| crystal | system | theory | remark | result |
|---|---|---|---|---|
| TiN(111)/orthorhombic Hf₀.₅Zr₀.₅O₂/TiN(111) stack | Zr atom (bonded to 4 O at 2.20 to 2.29 Å and 1 N at 2.27 Å; bonded to the added N; 2.4 Å into the orthorhombic Hf0.5Zr0.5O2 from the electrode's outer plane that the polarization points towards) at interstitial N (1.4 Å outside the electrode's outer plane that the polarization points towards) in a stack | r²SCAN | one small model of the interface; the stack's own moments are left out | zirconium net charge from Bader partitioning of the ground-state density 1.62 e; on-site electron population difference, core-hole state minus ground state, in bands within ~1 eV of E_F 0.57 |
| Zr-for-W substitution in amorphous Ni₅₅W₄₅ | mean over sites | r²SCAN | a learned potential made the glass | Bader charge of Zr 1.47 e; volume enclosed by the zero-flux surfaces around Zr 12.9 Å3; magnetic moment on Zr 0 μB; shortest interatomic distance from Zr 2.53 Å |